DFT results

defective WZ Zn$_{0.67}$Mg$_{0.33}$O with an uncompensated vacancy fraction of 4.17% on the O sublattice, single-domain, fully relaxed Zn$_{32}$Mg$_{16}$O$_{46}$ supercell, one special quasi-random structure by r2SCAN (remark: the same calculation in r2SCAN+rVV10 missed its lab check) → piezoelectric constant d33 14.1 pm/V, piezoelectric constant d31 -6.1 pm/V, piezoelectric constant d15 -8.4 pm/V, piezoelectric constant d33,f of a clamped film (along c) 7.56 pm/V
sublimation 1/2 Ga2(NEt2)2(tBu)2H2(s) → GaC8H20N(g), molecular crystal, space group P21/c, Z = 2 in the primitive cell by r2SCAN+rVV10//rev-vdW-DF2 (remark: the same calculation in rev-vdW-DF2 missed its lab check on differences between like compounds) → static sublimation energy (no vibrations) 161.8 kJ/mol, sublimation enthalpy at 298 K (estimated as the static energy minus 2RT) 156.9 kJ/mol